a 2-atom Cu cluster on bare TiN(100), unreacted with the surface by PBEsol (remark: the same calculation in r2SCAN+rVV10 missed its lab check) -> energy of the heaped or upright form less the flat-lying form 0.47 eV
amorphous InGaZnO₄ network, reaction In-O + H2O → In-OH + H-O of one molecule with one In-O bond, at one 2.27 Å bond picked as typical, with the attacked In bonded to 6 O, and the leaving O to 2 Ga, 1 Zn and 1 In at angles of 95°, 96° and 96° to the bond by r2SCAN+rVV10 (remark: this method missed its lab check on reaction energies; a learned potential made the glass; other bonds change too; the search is unsure in glasses with a metal; the attacked bond doesn't fully break) -> energy change on reaction, starting from the free gas and the gas-free glass (negative when favoured) 0.59 eV
the gas-phase dissociative ionization e⁻ + SiF2I2 → SiFI2 + F⁺ + 2 e⁻ by ωB97M-V//ωB97X-D3(BJ) (remark: not checked against measurements) -> 0 K thermochemical limit for the reaction 23.90 eV
fluorinated monoclinic HfO₂(1̄11) with a surface F density of 18.3 × 10¹⁴ cm⁻², surface O atom (bonded to 2 Hf; 3.6 Å below the adsorbate-free surface's top heavy atom) beside intact adsorbed SiMe2(NMe2)2, surface coverage 0.76 nm⁻² by r2SCAN ΔSCF on r2SCAN+rVV10 geometries (remark: its lab check passed, but had no case like this; the surface is metastable, as it has a lower form; a bond of the surface opens) -> O 1s core-level binding energy (CLBE, from the surface's pre-adsorption vacuum level, aligned to one measured peak) 536.83 eV, O 1s chemical shift referenced to the substrate's own O 1s line -1.01 eV, initial-state part of BE(O 1s) − BE(substrate O 1s) -0.88 eV, final-state (screening) contribution to the O 1s binding energy shift from the substrate line -0.13 eV